compound & symmetry & system & method & result \\
\hline
TiMoS$_{5}$ & Pm & - & MS2 & DOS within ~0.2 eV of E$_{F}$ 0.545 states/eV per atom \\
NbV & Cmmm & [100], [001] shear strain component = +2.25% & GGA-PBEsol & DOS within ~0.2 eV of E$_{F}$ 1.496 states/eV per atom; ⟨v$_{F}$⟩ 4.212 10⁵ m/s; strain-induced change in total energy -0.272 meV per atom; shear component of the stress tensor -0.030 GPa \\
MoTaAs$_{3}$ & C2/m & uniaxial strain ε = -0.5% along [100] & PW91 & DOS within ~0.2 eV of E$_{F}$ 0.420 states/eV per atom \\
NbWS$_{2}$Te$_{2}$ & P3m1 & ε = +3% along [11-20], all other strain components zero & rev-vdW-DF2 & DOS within ~0.2 eV of E$_{F}$ 0.633 states/eV per atom \\